Calculated properties

crystal & functional & dipole moment μ [D] \\
\hline
gaseous MoO2(CH3C(O)O)Br & ωB97X-D3(BJ) & 5.02 \\